Calculated properties

| Compound | Symmetry | Method | Result | measured |
|---|---|---|---|---|
| rhombohedral BiAlMg₂O₆ | R3 | PBEsol | compression modulus 148 GPa | - |
| tetragonal Au₂LuSi₂ | I4/mmm | PBEsol+SOC | DOS within ~0.2 eV of EF 0.227 states/eV per atom | - |
| tetragonal Y₂SbO₂ | I4/mmm | PBEsol | formation energy from the elements -2.79 eV/atom | - |
| cubic ZrBaO₃ | - | DD-RSH-CAM | theoretical bandgap 5.91 eV | band gap = 5.3 eV (cubic perovskite) |